Computed values

- amorphous indium gallium oxide with an atomic In:Ga ratio of 1:5, Ga atom (with a share of the trapped electrons; neighbours O at 1.87, 1.88 and 1.93 Å; nearest metal Ga at 2.41 Å; 3.5 Å from the defect) at interstitial H (charge -1; as a hydroxyl; nearest metals Ga at 2.3 Å, Ga at 2.5 Å, Ga at 2.6 Å, Ga at 2.7 Å and Ga at 2.9 Å): r²SCAN (remark: such values missed their lab check; a learned potential made the glass; metals trap two of the electrons, and in HSE06 such forms are almost never as stable as charge +1; includes a lasting rearrangement of the glass) C_Q (e²qQ/h) of ⁷¹Ga -19.8 MHz, EFG asymmetry parameter η 0.65
- amorphous gallium zinc oxide with an atomic Ga:Zn ratio of 5:1, Ga atom (bonded to 6 O; 3.53 Å from the defect) at an O vacancy (charge 0; the missing O was bonded to 3 Ga and 1 Zn; nearest metals Ga at 1.6 Å, Ga at 1.8 Å, Ga at 2.1 Å, Zn at 2.7 Å and Ga at 3.5 Å): HSE06 on r²SCAN geometries (remark: such values missed their lab check; a learned potential made the glass) C_Q (e²qQ/h) of ⁷¹Ga 14.0 MHz
- amorphous Ga-Zn oxide (Ga:Zn = 1:1), Ga atom (bonded to 4 O; 3.20 Å from the defect) at interstitial H (charge -1; as a hydroxyl; nearest metals Zn at 2.4 Å, Ga at 2.5 Å, Ga at 2.6 Å, Zn at 2.7 Å and Ga at 3.0 Å): LAK on r²SCAN geometries (remark: such values missed their lab check; a learned potential made the glass; metals trap two of the electrons; includes a lasting rearrangement of the glass; the sign means little, as η is near 1) C_Q (e²qQ/h) of ⁷¹Ga -25.7 MHz
- amorphous Ga2O3, Ga atom (bonded to 5 O at 1.87 to 2.09 Å), defect-free, quenched sample 5: r²SCAN (remark: such values missed their lab check; a learned potential made the glass) C_Q (e²qQ/h) of ⁷¹Ga -13.9 MHz, EFG asymmetry parameter η 0.80
- amorphous indium gallium zinc oxide with an atomic ratio of In:Ga:Zn = 2:3:1, Ga atom (bonded to 4 O; 3.62 Å from the defect) at an O vacancy (charge 0; the missing O was bonded to 2 In, 1 Ga and 1 Zn; nearest metals Zn at 1.6 Å, Ga at 1.7 Å, In at 2.4 Å, In at 2.6 Å and In at 3.5 Å): r²SCAN (remark: such values missed their lab check; a learned potential made the glass) C_Q (e²qQ/h) of ⁷¹Ga -7.5 MHz, EFG asymmetry parameter η 0.67
- amorphous InGaZnO4 of low density (5.24 g/cm³), Ga atom (bonded to 4 O; 2.87 Å from the defect) at interstitial H (charge +1; as a hydroxyl; nearest metals Ga at 2.4 Å, In at 2.6 Å, Zn at 2.7 Å, Ga at 2.9 Å and Zn at 3.4 Å): HSE06 on r²SCAN geometries (remark: such values missed their lab check; a learned potential made the glass) C_Q (e²qQ/h) of ⁷¹Ga -19.3 MHz
- amorphous indium gallium oxide with an atomic In:Ga ratio of 1:2, Ga atom (bonded to 5 O; 2.70 Å from the defect) at an O vacancy holding two H (charge 0; as two H on metals; the missing O was bonded to 3 Ga; nearest metals Ga at 1.9 Å, Ga at 2.3 Å, Ga at 2.4 Å, Ga at 2.9 Å and Ga at 3.0 Å): HSE06 on r²SCAN geometries (remark: such values missed their lab check; a learned potential made the glass; the sign means little, as η is near 1) C_Q (e²qQ/h) of ⁷¹Ga -12.5 MHz
- amorphous gallium zinc oxide with an atomic Ga:Zn ratio of 2:1, Ga atom (bonded to 4 O; 4.00 Å from the defect) at an O vacancy holding one H (charge +1; as H on metal; the missing O was bonded to 2 Ga and 2 Zn; nearest metals Ga at 2.2 Å, Zn at 2.4 Å, Ga at 2.4 Å, Zn at 2.6 Å and Ga at 3.5 Å): LAK on r²SCAN geometries (remark: such values missed their lab check; a learned potential made the glass) C_Q (e²qQ/h) of ⁷¹Ga -15.1 MHz
- amorphous indium gallium zinc oxide with an atomic ratio of In:Ga:Zn = 3:2:1, Ga atom (bonded to 4 O; 3.05 Å from the defect) at interstitial H (charge -1; as H on metal; nearest metals In at 1.8 Å, Ga at 2.0 Å, Zn at 2.0 Å, Ga at 2.8 Å and Ga at 3.1 Å): r²SCAN (remark: such values missed their lab check; a learned potential made the glass; usually not the lowest form at this charge; the sign means little, as η is near 1) C_Q (e²qQ/h) of ⁷¹Ga -19.7 MHz, EFG asymmetry parameter η 0.98
- amorphous In-Ga-Zn oxide (In:Ga:Zn = 1:4:1), Ga atom (bonded to 4 O; 3.06 Å from the defect) at an O vacancy (charge +2; the missing O was bonded to 2 In and 1 Ga; nearest metals In at 2.3 Å, Ga at 2.7 Å, In at 2.8 Å, Ga at 3.1 Å and Ga at 3.3 Å): HSE06 on r²SCAN geometries (remark: such values missed their lab check; a learned potential made the glass) C_Q (e²qQ/h) of ⁷¹Ga 16.4 MHz